{"compound": "Ti4C3N", "space_group": "Pm-3m", "method": "PET-OMAD-S (machine-learned potential)", "E_f [eV per atom]": -1.23}
{"compound": "Cs4F2ICl", "space_group": "P4/m", "method": "SevenNet-l3i5 (machine-learned potential)", "VRH shear modulus G [GPa]": 5.45, "polycrystalline Young's modulus (Hill) [GPa]": 14.39, "maximum phonon frequency at Γ (simulation cell) [cm^-1]": 197.4, "Poisson's ratio (Voigt–Reuss–Hill average)": 0.320, "longitudinal acoustic velocity (polycrystalline average) [km/s]": 2.290, "transverse elastic wave velocity in the polycrystal [km/s]": 1.179}